Calculated properties

Compound & Symmetry & Case & Theory & Remark & Result \\
\hline
the reaction CCCC* → CCC* + C* on Si-terminated TaSi2(10-12) & - & - & optB88-vdW//rev-vdW-DF2 & not checked against measurements; the surface itself rearranges & Δ_rE for separately adsorbed species 0.45 eV \\
bare Si(001)-2×1 surface with one Ge atom occupying the closest equivalent top-layer position that has no bond to the site & - & reaction SiH3CH3(g) → SiH2CH3* + H* (dissociative adsorption) at the two atoms of one dimer (bare Si and bare Si), in-plane supercell area 2.36 nm² & r2SCAN+rVV10 & not checked against measurements & precursor-state adsorption energy before reaction (negative = bound) -0.66 eV; reaction energy relative to the separated reactants -2.32 eV \\
SiMe3(NHSiMe3) adsorbed on bare Ir(111) & - & coverage 0.98 per nm², reacted: split into Si2C4H13N (on Ir) and 2 × CH3 (on Ir), 2 Si-C bonds opened & vdW-DF2 & the same calculation in r2SCAN+rVV10 missed its lab check; other products may be lower & adsorption energy of the reacted state relative to the gas-phase molecule (negative if exothermic) 0.68 eV \\
ligand redistribution RhCl(CO)2(g) + Si2H6(g) → RhH(CO)2(g) + SiH3SiH2Cl(g) & - & - & transition-state theory with Eckart tunneling on PBE0-D3(BJ)//ωB97X-D3(BJ) & not checked against measurements; one step's saddle wasn't found in DFT; overstated, as the saddle lies below the reactants; the pair may be trapped as a complex & log10 of the high-pressure-limit rate constant (cm³ molecule⁻¹ s⁻¹) at 100 °C -9.5; log10 of the high-pressure-limit rate constant (cm³ molecule⁻¹ s⁻¹) at 200 °C -9.6; log10 of the high-pressure-limit rate constant (cm³ molecule⁻¹ s⁻¹) at 300 °C -10.1; log10 of the high-pressure-limit rate constant (cm³ molecule⁻¹ s⁻¹) at 400 °C -10.7 \\
beta-Si3N4 & - & Sc_Si, total magnetization (μB): 1 for q = 0, 0 for q = -1 & DD-r2SCAN + one-dimensional multiphonon theory with HSE06 coupling & from an extrapolated curve; near or past the s-wave limit, so it only shows fast capture; such values missed their lab check badly, and real capture can be far faster & σ_p(T = 300 K) for direct multiphonon capture of a hole at a defect of charge -1 8.3e-14 cm² \\
Al4 cluster adsorbed on the bare WC(0001) surface with W termination & - & without surface reaction & GGA-PBEsol & the same calculation in r2SCAN+rVV10 missed its lab check; a larger cell may hold a lower, longer shape & energy of the heaped or upright form less the flat-lying form 1.66 eV \\
amorphous indium-gallium oxide (1:1 In:Ga) & - & Ga atom (bonded to 6 O; 3.30 Å from the defect) at an O vacancy holding two H (charge +2; as one H on metal and a hydroxyl; the missing O was bonded to 1 In and 2 Ga; nearest metals Ga at 1.6 Å, In at 2.1 Å, Ga at 2.7 Å, Ga at 3.0 Å and In at 3.2 Å) & r²SCAN & not checked against measurements; a learned potential made the glass; without the cell's charged background, about 0.2 eV higher per unit of positive charge; with the core hole its sign may differ & initial-state Ga 1s core-level binding energy shift relative to the Ga average in the defect-free film -0.03 eV; Ga 1s binding energy shift in the initial-state approximation, relative to the same atom without the defect 0.06 eV \\
GaMe3 adsorbed on bare α-Al2O3(0001) & - & coverage 0.73 per nm², intact & r2SCAN+rVV10 & at best metastable, as a reacted form is lower in r2SCAN+rVV10 & min. d(C–Al), adsorbate C to surface Al 2.10 Å; min. d(Ga–O), adsorbate Ga to surface O 2.00 Å; maximum change in Ga–C bond length upon adsorption 0.245 Å; maximum change in C–H bond length upon adsorption 0.022 Å \\
gaseous Ru(C4H6)(CO)3⁻ & - & doublet, rearranged, anion of: (butadiene)tricarbonylruthenium & ωB97X-D3(BJ) & - & smallest Ru–C separation 1.865 Å \\
O vacancy with Mg in place of Hf beside it near the interface of amorphous HfO2 on amorphous InGaZnO4 & - & 0.0 Å into the a-HfO2 from interface 1 & r²SCAN & one site in one model; includes a wider rearrangement of the stack; a lower structure may be missing; not checked against measurements & passivation reaction energy (negative if exothermic) exchanging atoms with hcp Mg and hcp Hf (Fermi level at mid-gap of amorphous InGaZnO4) 5.32 eV \\
the gas-phase dissociative electron attachment e⁻ + Ir(CNMe) → Ir⁻ + CNMe & - & CNMe: methyl isocyanide & CCSD(T)//ωB97X-D3(BJ) & not checked against measurements; some of this molecule's thresholds have a large triples correction & thermodynamic threshold energy at 0 K 1.11 eV \\
orthorhombic TiNiSi & Pnma & r2SCAN-relaxed structure, b < a < c & r²SCAN & - & average Fermi velocity 2.40 ×10⁵ m/s \\
splitting of surface-bound NO into adsorbed nitrogen and oxygen atoms on Co(0001) & - & - & harmonic transition-state theory on rev-vdW-DF2 & this method missed its lab check on barriers & 200 °C forward rate constant, log10(k/s⁻¹) 2.9; 300 °C forward rate constant, log10(k/s⁻¹) 4.6; 400 °C forward rate constant, log10(k/s⁻¹) 5.8; log10 k_b (s⁻¹ per site, unit coverages) at 300 °C -9.0 \\
heavily Sb-doped 4H-SiC (P6_3mc) with 6.25% substitution on the Si sublattice (3.0×10²¹ cm⁻³) & - & periodically repeated neutral dopants, k site coordinated by 4 C, r2SCAN lattice constants of the pristine host, site symmetry 3m, no SOC & LAK on r2SCAN geometries & the same calculation in HSE06 missed its lab check; another form is close in energy, and other methods may prefer it & optical (conductivity) effective mass of electrons 0.532 mₑ; Drude plasma frequency 2.80 eV \\
gas-phase oxygen transfer Ru(C2H5)Cp(CO) + N2O → RuO(C2H5)Cp(CO) + N2 & - & - & PW6B95-D3(BJ)//ωB97X-D3(BJ) & the same calculation in ωB97M-V missed its lab check on activation energies; one step's saddle wasn't found in DFT & H(TS) − H(separated reactants) at 298 K for triplet step 1 of 2 163.2 kJ mol⁻¹ \\
Si–H oxidation in Si(SiH3)3–H (Si cluster model) by H2O2(aq) & - & 3 extra explicit H2O, [etchant] = 1 M, one-step oxidation, not the lowest path found & r2SCAN-D4/SMD//B3LYP-D4 & this method missed its lab check; a closed shell was kept, though an open one is lower & Gibbs energy of activation at 25 °C taken as the largest increase from the reactants or any preceding minimum 99.5 kJ mol⁻¹ \\
the gas-phase dissociative ionization e⁻ + WH5 → WH4⁺ + H + 2 e⁻ & - & - & r2SCAN-D4//ωB97X-D3(BJ) & not checked against measurements & thermodynamic threshold energy at 0 K 11.34 eV \\
MgO & Fm-3m & N on O's site, charge -1, atom: Mg with 1 N at 2.05 Å and 5 O at 2.14 to 2.15 Å, 2.1 Å from the defect & r2SCAN ΔSCF & such values missed their lab check, which had only other elements; the frozen core may make Mg's shifts 10 to 20% too large & ΔBE(Mg 2p) vs. defect-free bulk -1.03 eV; initial-state component of the magnesium 2p XPS chemical shift, referenced to the defect-free host -0.92 eV; ΔE_B(Mg 2p) due to final-state effects (vs. the pristine host) -0.11 eV \\
wurtzite AlN doped with B (25% of all cation sites), with the dopants restricted to alternating c-planes & - & Al36B12N48 supercell, cell relaxed to zero stress, no domain walls & HSE & not checked against measurements & e33 1.56 C m⁻²; e31 -0.42 C m⁻²; e15 -0.25 C m⁻²; effective e31 of a clamped film -0.88 C m⁻² \\
the gas-phase ion-pair formation e⁻ + GaCl2(NMe2) → GaCl(NMe2)⁺ + Cl⁻ + e⁻ & - & - & PBE0-D3(BJ)//ωB97X-D3(BJ) & not checked against measurements & thermodynamic threshold energy at 0 K 8.02 eV \\
reaction CuCl* + Al* → AlCl* + Cu* on Al-terminated θ-CuAl2(001) precovered with 15.7 Al per nm² & - & slab cell with a surface area of 1.46 nm² & r2SCAN+rVV10//rev-vdW-DF2 & the same calculation in rev-vdW-DF2 missed its lab check on clean surfaces' barriers; the surface itself rearranges; the clean surface's value is doubtful; the barrier may be too low, as DFT didn't follow the whole path; only an estimate, as no saddle converged & transition-state energy relative to that on the clean surface, both referenced to the gas phase -0.53 eV \\
VSi2 & P6222 & antisite vanadium on the Si sublattice & r2SCAN + dilute-defect thermodynamics & not checked against measurements & low-temperature effective formation energy at exact stoichiometry 2.11 eV \\
antipolar orthorhombic (Pbca) HfO2 with Gd on 12.5% of the cation sites and Ta on 12.5% of the cation sites & - & stress-free, one quasi-random Hf24Gd4Ta4O64 cell & r2SCAN+rVV10 & not checked against measurements & smallest pseudocubic lattice constant 5.025 Å; intermediate pseudocubic lattice constant 5.082 Å; longest pseudocubic axis 5.241 Å \\
antipolar orthorhombic (Pbca) HfO2 with Ti on 6.25% of the cation sites & - & stress-free, one quasi-random Hf30Ti2O64 cell & r2SCAN+rVV10 & not checked against measurements & energy referenced to the polar Pca21 structure -17.3 meV per formula unit \\
NiAl(110) with 1.1 Cl per nm² on its terrace & - & etch step *AlCl + *Cl → AlCl2(g) (the Al is an adatom, and takes Cl from the terrace), 0.92 nm² cell & rev-vdW-DF2//r2SCAN+rVV10 & not checked against measurements & reaction energy with the adsorbed products as the final state -0.43 eV \\
amorphous indium-zinc oxide (1:1 In:Zn) & - & In atom (bonded to 6 O; to 5 O without the defect; 3.01 Å from the defect) at interstitial H (charge +1; as a hydroxyl; nearest metals In at 2.6 Å, Zn at 2.6 Å, In at 2.7 Å, In at 2.9 Å and In at 3.0 Å) & HSE06 on r2SCAN geometries & such values missed their lab check, which had only other elements; a learned potential made the glass; includes a lasting rearrangement of the glass & quadrupole coupling constant C_Q of ¹¹⁵In -154 MHz \\
freestanding HfO2 membrane with (001) faces and 6 cation layers, derived from the tetragonal P42/nmc polymorph & - & indexed with a = 3.6 Å, b = 3.6 Å, c = 5.2 Å, coverage of 2 H2O per 25 Å² on each surface & r2SCAN on r2SCAN+rVV10 geometries & not checked against measurements & E(parent bulk) − E(monoclinic P21/c bulk) 147.5 meV per cation \\
aqueous-phase [Cu(N2H4)(H2O)5]2+ & - & octahedral, doublet, ligand bound by 1 amine N; ligand, in any protonation state: hydrazine & B3LYP-D4/C-PCM with no outer waters & - & r(Cu–N_amine) 2.013 Å; shortest bond distance between copper and an aqua ligand 2.023 Å; Cu–H2O bond length (max) 2.340 Å \\
a-SiO2 with an OH site density of 4.1 sites/nm² & - & reaction O-H* + Ru(cymene)(chd) → O-Ru(cymene)(chd·H)* (Ru(cymene)(chd) = (1,3-cyclohexadiene)(p-cymene)ruthenium) at a full inhibitor layer of acetic acid (bound by AcOH + OH* → C2H3O2* + H2O; 3.4 per nm²), 1.45 nm² surface unit cell, gas-phase pressure of 10 Pa & transition-state theory on rev-vdW-DF2//r2SCAN+rVV10 & not checked against measurements; no saddle was found; one patch of a glass that a learned potential made; the products lie above the transition state; the slab has a lower form; with estimated vibrations & log10(r_fwd / s⁻¹) per site at 250 °C, reverse reaction neglected -16.5 \\
gaseous MnH(CO)⁻ & - & anion of: carbonylhydridomanganese & ωB97M-V//ωB97X-D3(BJ) & spin-contaminated & 2S+1 (ground state) 4 \\
diamond cubic Si & - & C_i-N_i complex, charge 0, Cs symmetry, local vibrational mode: the 6th highest of 6, mostly of atoms other than the defect's N and C & r²SCAN & - & Δω_harm (¹⁴N → ¹⁵N at the defect N) -0.4 1/cm; change in harmonic wavenumber when the defect's carbon-12 atom is replaced by carbon-13 -0.5 1/cm \\
an isolated pair of neutral Ar and Te atoms & - & lowest electronic state found, the interaction energy over the bare nuclei's repulsion & scalar-relativistic r2SCAN & not checked against measurements & screening function φ(3.25 Å) 1.82e-05; screening function φ(3.5 Å) 4.52e-06 \\